Computed values

| Formula | Space group | Method | Remark | Si₅C₄Ge–Si₅C₄Sn mixing energy (Cm endmembers as reference) [meV per atom] |
|---|---|---|---|---|
| Si₁₀C₈SnGe | P1, triclinic | BLYP | doubtful: it includes the strain energy of another functional's geometry | 0.883 |